First-principles data

RhCp adsorbed on Rh(100)
functional: rev-vdW-DF2
shortest bond from adsorbate Rh to surface Rh: 2.58 Å
longest Rh-C bond length within the adsorbate: 2.23 Å
longest C-C bond length within the adsorbate: 1.44 Å